* rock-salt magnesium selenide, free holes: PBEsol on HSE06 bands+SOC carrier drift mobility (300 K) 27 cm²/(V s), weighted mobility (T = 300 K) 49 cm²/(V s), diffusivity D (T = 300 K) 0.70 cm²/s, momentum relaxation time at 300 K 14 fs, percentage of resistivity due to acoustic-phonon scattering, rounded to the nearest 5 percent 10, conductivity effective mass at 300 K 0.92 m0
* Al2TeS2 (I41md): r2SCAN+rVV10 square root of the per-axis mean-square displacement (MSD) of Al at 298 K 0.105 Å, square root of the per-axis mean-square displacement (MSD) of Te at 298 K 0.125 Å, square root of the per-axis mean-square displacement (MSD) of S at 298 K 0.103 Å
* GeNaS7Sm3 (P6_3): r2SCAN root-mean-square displacement of sodium along the c axis at 298 K 0.096 Å, rms vibrational amplitude of sodium in a direction perpendicular to c at 298 K 0.096 Å, root-mean-square displacement of samarium along the c axis at 298 K 0.092 Å, rms vibrational amplitude of samarium in a direction perpendicular to c at 298 K 0.085 Å, root-mean-square displacement of germanium along the c axis at 298 K 0.073 Å, rms vibrational amplitude of germanium in a direction perpendicular to c at 298 K 0.087 Å
* zinc hydroxide (P2_12_12_1), 300 K: r2SCAN κ_L along a in a single 100 nm grain 3.2 W m⁻¹ K⁻¹, κ_L along b in a single 100 nm grain 3.7 W m⁻¹ K⁻¹, lattice thermal conductivity along the c axis within a single 100 nm grain 3.6 W m⁻¹ K⁻¹
* AsBiMn2O6 (Pnma): r2SCAN+U cell volume per atom 14.0 Å³/atom
* N2TeTh2 (I4/mmm), 600 K: r2SCAN frequency at which the normalised accumulated lattice thermal conductivity reaches 50% 78 cm⁻¹, frequency at which the normalised accumulated lattice thermal conductivity reaches 90% 430 cm⁻¹
* Au3NbTe4 (P-43m): r2SCAN+rVV10 cell volume per atom 29.9 Å³/atom
* Be2(BO3)(OH)·H2O (P1), holes: r2SCAN+SOC (remark: The holes are so heavy that they may hop rather than move in bands, which the calculation assumes) highest power factor normalised by the relaxation time at 300 K 17 ×10¹⁰ W/(m K² s), highest power factor normalised by the relaxation time at 600 K 18 ×10¹⁰ W/(m K² s), highest power factor normalised by the relaxation time at 900 K 16 ×10¹⁰ W/(m K² s)